Crystal; Space group; System; Method; Remark; Result
H2F3⁻ attack on a Si(OH)3-OSi(OH)3 cluster representing SiO2 with Si–O bond rupture in aqueous medium; -; with 3 extra explicit water molecules and 1 M etchant, via an associative route; LC-ωPBE-D3(BJ)/SMD//B3LYP-D4; this method missed its lab check; "ΔG‡ at 25 °C (maximum rise in G from the reactants or any prior minimum) 40.0 kJ mol⁻¹; log10 k (Eyring, per bond, k in s⁻¹, 25 °C, 1 M etchant) 5.8"
decomposition of surface-bound CH3CH2CH2CH2 to surface-bound CH3CH2CHCH2 and hydrogen adatom on Mo(110); -; -; harmonic transition-state theory on rev-vdW-DF2; this method missed its lab check on barriers; "base-10 logarithm of the forward reaction rate constant in s⁻¹ at 200 °C 11.6; base-10 logarithm of the forward reaction rate constant in s⁻¹ at 300 °C 11.9; base-10 logarithm of the forward reaction rate constant in s⁻¹ at 400 °C 12.1; log₁₀(k_−1/s⁻¹), reverse step, per site with θ = 1 for each reacting adsorbate, T = 300 °C 6.3"
β-Si3N4(0001) with 6.0 OH and 6.0 NH per nm²; -; reaction O-H* + Ru(PhEt)(Et-chd) → O-Ru(PhEt)(Et-chd·H)* (Ru(PhEt)(Et-chd) = (1-ethyl-1,4-cyclohexadiene)(ethylbenzene)ruthenium), 1.50 nm² cell, gas at 10 Pa; transition-state theory on r²SCAN+rVV10; "this method missed its lab check on sticking probabilities; a lower path may exist; the product can fall back, so it assumes a further step that takes 1 s; the slab has a lower form"; "common logarithm of the net per-site reaction rate in s⁻¹ at 150 °C, competition from other reactions ignored -12.9; common logarithm of the net per-site reaction rate in s⁻¹ at 250 °C, competition from other reactions ignored -13.5; common logarithm of the net per-site reaction rate in s⁻¹ at 350 °C, competition from other reactions ignored -13.9; common logarithm of the net per-site reaction rate in s⁻¹ at 450 °C, competition from other reactions ignored -14.2"
acetic acid adsorbed on amorphous SiO2 with 2.1 OSiMe3 and 2.1 OH per nm²; -; molecular adsorbate, areal density 0.69 nm⁻²; r²SCAN+rVV10; "one small patch, and a learned potential made the glass; the surface is metastable, as it has a lower form; at best metastable, as a reacted form is lower in r2SCAN+rVV10"; "Bader charge on the adsorbate (net, positive for electron loss) 0.01 e; vacuum level shift upon adsorption -0.18 eV"
CH3NH2 adsorbate on a Si/Ti-terminated (131) slab of C54-type TiSi2 (bulk axes a < b < c); -; -; rev-vdW-DF2; this method missed its lab check; "Ead (negative = bound) -1.63 eV; formation energy w.r.t. CH4(g) + NH3(g) + H2(g) -0.59 eV"
Ir (iridium); Fm-3m; Cl interstitial (Cl(i)); RPBE; "not checked against measurements; may not be converged with the cell's size"; formation energy relative to the most stable Cl site 3.61 eV
chlorinated monoclinic HfO2(-111), with 9.2 Cl per nm²; -; top Hf atom (originally bonded to 4 O and 3 Cl), 1.31 nm² cell; r²SCAN+rVV10; includes the strain of a crowded layer; "Bader atomic charge of Hf 2.63 e; length of the shortest bond between Hf and a surface atom 2.01 angstrom"
F in place of one Si atom in the top plane of the Si-terminated TaSi2(10-12) surface; -; F relaxes off the site; BEEF-vdW on rescaled rev-vdW-DF2 geometries; the same calculation in rev-vdW-DF2 missed its lab check on pure metals; "substitution energy of F for Si (F referenced to gas-phase HF minus ½ H2, Si to solid Si) -0.50 eV; E_segr from a like site at 4.2 Å depth to this site (negative if exothermic) -3.68 eV"
polar o-ZrO2 with 9.38% of the cations replaced by Cd and 4.69% of the O sites left vacant as compensation; -; zero external stress, random alloy modelled by one Zr29Cd3O61 SQS; DFT-PBEsol; "not checked against measurements; the polar phase is strongly distorted"; average ion-clamped dielectric constant ε∞ 5.40
(11-21) Ni2Al3 surface; P-3m1; outer planes as cut: Al/Al/Ni/Al at depths of 0.0/0.6/0.9/1.2 Å, axes: 4.0 × 4.0 × 4.9 Å; rev-vdW-DF2; not checked against measurements; WF 4.33 eV
the gas-phase dissociative ionization e⁻ + SeCl(NEtMe) → Se(NEtMe) + Cl⁺ + 2 e⁻; -; -; B2GP-PLYP-D3(BJ)//ωB97X-D3(BJ); not checked against measurements; thermodynamic energy threshold E_thr at 0 K 15.36 eV
YPdGa2; Cmcm; at the r2SCAN equilibrium geometry, lattice constants ordered a < c < b; LAK + Boltzmann transport with a constant mean free path; the same calculation in r2SCAN missed its lab check; "apparent carrier concentration from the magnitude of the mean Hall coefficient at 295 K 1.52 ×10²² cm⁻³; μH/λ at 295 K (mean free path λ in nm) 2.60 cm2/V·s"